With r2SCAN with HSE06 band edges, we obtain for Fe_Sc in ScAlN₂ [Pmc2₁] (at the chemical potential limit most favorable to the defect) a formation energy (charge +3, Fermi level at VBM) of -0.89 eV, a formation energy (charge +2, Fermi level at VBM) of -0.88 eV, a formation energy (charge +1, Fermi level at VBM) of -0.37 eV, a formation energy (charge 0, Fermi level at VBM) of 0.55 eV, a formation energy (charge -1, Fermi level at VBM) of 3.52 eV and a formation energy (charge -2, Fermi level at VBM) of 7.58 eV. Calculations on O vacancy in Ba3Sc(CO3)F7 [Cmcm] (site 8g at 0.1 0.59 0.25) with r2SCAN with HSE06 band edges (remark: further charges may be stable) yield a number of unpaired electrons in the +2 charge state of 0.00, a number of unpaired electrons in the +1 charge state of 1, a number of unpaired electrons in the 0 charge state of 0.00, a number of unpaired electrons in the -1 charge state of 1 and a number of unpaired electrons in the -2 charge state of 0.00. Calculations on the (011) surface of InAl4Sb5 [Imm2] (ending in half a plane of Al over Sb and In and, on the other side, ending in half a plane of Al over Sb) with r2SCAN+rVV10 yield an averaged surface energy E_surf of 0.90 J/m² and a directionally averaged mean tensile surface stress f of 0.9 N/m. With DFT-r2SCAN, we obtain for the Ba₂Mg(BO₃)₂(011̄8) surface [R3̄m] (terminated by 2 O, with B beneath) an O surface-atom displacement along the outward normal, referenced to the slab center of -0.36 angstrom. With DFT-r2SCAN, we obtain for the K₂SrCu(NO₂)₆(100) surface [Fmmm] (terminated by a half layer of K₂O₄, with N beneath) a K surface-atom displacement along the outward normal, referenced to the slab center of -0.37 angstrom and an O surface-atom displacement along the outward normal, referenced to the slab center of -0.01 angstrom. With DFT-r2SCAN, we obtain for a Lu_Hf-Al_Hf pair in monoclinic HfO₂ (remark: the host may rearrange around Al_Hf–Lu_Hf(0)) a metastable acceptor ionization energy (0/1-) of 0.28 eV. Calculations on the BaCoP₂O₇(001) surface [P1̄] (BaO-terminated, with PO₂ beneath) with r2SCAN+U yield a m_loc of the uppermost Co sites of 2.57 μB. With DFT-r2SCAN, we obtain for a chemically disordered alloy of AgAl₀.₃₇₅Ga₀.₆₂₅Se₂ [I4̄2d] a volume per atom of 24.8 A^3/atom. With r2SCAN+U, we obtain for the AgNiF₅(100) surface [C2/c] (F-terminated, with F and AgNiF beneath, from the bulk band edges) an E_vac − E_CBM of 7.77 eV. With DFT-r2SCAN, we obtain for the KCuAlF₆(010) surface [Pnma] (terminated by a half layer of F, with a half layer of AlF₂, a half layer of F and KCuF₂ beneath, from the bulk band edges) an ionization potential of 7.81 eV. Calculations on the InGaN₂(110) surface [I4̄2d] (N-terminated, with InGa beneath, from the bulk band edges) with DFT-HSE06 yield an ionization potential of 6.03 eV. Calculations on Ca vacancy in CaGa2Se4 [Fddd] (site 8b at 0.12 0.12 0.62) with r2SCAN with HSE06 band edges yield a zero-phonon line energy E_ZPL for capture of an electron by the defect with charge -1 of 2.25 eV, a reorganization energy for electron capture by the q = -1 defect of 0.38 eV, a ⟨ħω⟩ (e⁻ capture, initial q = -1) of 21 meV, a lower limit on the Huang–Rhys factor for electron capture by a center of charge -1 of 18.4, a classical barrier height E_b for radiationless electron capture at defect charge -1 of 2.29 eV and a vertical emission energy for radiative electron capture by the -1 state of 1.87 eV. With DFT-HSE06, we obtain for the CaVO₂(213̄4) surface [R3̄m] (CaVO₂-terminated, with CaVO₂ beneath, from the bulk band edges) an ionization potential of 2.79 eV. With DFT-r2SCAN, we obtain for the (105) surface of Li2TaO3 [Immm] (ending in Li over O) a work function of 1.70 eV. Calculations on V_Cd in HgCd₂Te₃ [Cmc2₁] (at the chemical potential limit most favorable to the defect) with r2SCAN+rVV10 with HSE06 band edges (remark: further charges may be stable) yield a formation energy with the Fermi level at midgap of 1.01 eV. With r2SCAN with HSE06 band edges, we obtain for V_As in marrite (AgPbAsS₃) a full width at half maximum of the emission band at 300 K for electron capture at charge 0 of 0.33 eV. With DFT-r2SCAN, we obtain for the antiperovskite Co₄N(110) surface (terminated by a half layer of Co₂N, with 2 Co beneath) a work function of 4.44 eV. Calculations on the Zr₄O(0001) surface [R3̄] (terminated by a half layer of O, with 3 Zr, O, 3 Zr and O beneath and, on the other side, terminated by a half layer of O, with 3 Zr and 3 Zr beneath) with DFT-r2SCAN yield an averaged surface energy E_surf of 1.82 J/m² and a directionally averaged mean tensile surface stress f of 0.8 N/m. With r2SCAN on a learned potential's paths, we obtain for migration of the Be vacancy in BeAs₂ [C2/c] (path: the easiest that leads in all three directions) an energy barrier for 3D migration of 2.20 eV. Calculations on Re on Mo's site in 2H-MoSe2 [P63/mmc] with DFT-HSE06 (remark: The perfect crystal gains by a distortion that a defect or a carrier set off in another calculation, so it is probably unstable at 0 K, and these numbers are for the undistorted form) yield an ε(1+/0) − E_v of 0.93 eV and a donor ionization energy (1+/0) of 0.55 eV. With r2SCAN with HSE06 band edges, we obtain for Liᵢ in LiAsF₆ [R3̄] (remark: further charges may be stable) a zero-phonon line for hole capture in charge state 0 of 6.42 eV, an E_rel (h⁺ capture at q = 0) of 2.39 eV, a mean phonon energy E_ph for capture of a hole by the 0 charge state of 64 meV, a lower-bound Huang-Rhys factor for capture of a hole by the defect with charge 0 of 37.5, a classical activation barrier to radiationless hole capture at a centre of charge 0 of 1.70 eV and a free-to-bound emission peak (radiative hole capture, initial q = 0) of 4.03 eV. With DFT-r2SCAN, we obtain for the Mg₁₃Al₁₄(310) surface [Im3̄m] (Mg-terminated, with Mg₂Al₂ beneath) a mean in-plane tensile surface stress of 0.9 N/m. Calculations on the (110) surface of YBO2Te [Cmc21] (ending in Te over Y) with DFT-r2SCAN yield a mean in-plane tensile surface stress of 0.4 N/m. Calculations on migration of the Co vacancy in Co₂SiO₄ [Pnma] (ion charge: 2, path: the easiest that leads in all three directions) with r2SCAN+U on a learned potential's paths yield an energy barrier for 3D migration of 1.27 eV. With DFT-HSE06, we obtain for the LaRhF₆(011̄2) surface [R3̄] (F-terminated, with 2 F beneath, from the bulk band edges) an ionization potential of 7.72 eV. With DFT-r2SCAN, we obtain for a self-trapped electron in BaTe4O9 [C2/c] an energy gain of the trapped state over the delocalized state of 1.04 eV, a depth of the level below the bottom of the conduction band of 2.74 eV, a lattice distortion energy of 1.70 eV and a migration barrier of 0.43 eV. Calculations on Hᵢ in Ag₂Ti₄O₉ [C2/m] with DFT-HSE06 yield an ε(1+/0) − E_v of 2.42 eV, a donor ionization energy (1+/0) of 0.76 eV, an acceptor ionization energy (0/1-) of 3.04 eV and an E_c − ε(0/1-) of 0.13 eV. Calculations on the BaCu₂Te₂(001) surface [Pnma] (Ba-terminated, with Te beneath) with r2SCAN+rVV10 yield a Ba surface-atom displacement along the outward normal, referenced to the slab center of -0.23 angstrom. With DFT-HSE06, we obtain for the trirutile-type MgTa₂O₆(100) surface (terminated by 3 O, with MgTa₂ beneath, from the bulk band edges) an E_vac − E_CBM of 4.62 eV. With DFT-r2SCAN, we obtain for the Ca₃Ga₂P₄(100) surface [C2/c] (Ga-terminated, with P beneath) a surface LUMO depth below the bulk conduction band minimum of 0.15 eV and a mean in-plane tensile surface stress of 0.8 N/m. With r2SCAN+rVV10 with HSE06 band edges, we obtain for Mg_Na in K₆Na₃GaSb₄ [P6₃/mmc] (at the chemical potential limit most favorable to the defect) (remark: further charges may be stable) a formation energy (charge +1, Fermi level at VBM) of -0.15 eV and a formation energy (charge -1, Fermi level at VBM) of 2.94 eV. Calculations on Ni2FePdO6 [R3] with DFT-r2SCAN yield a spin polarisation at the Fermi level of -99 %.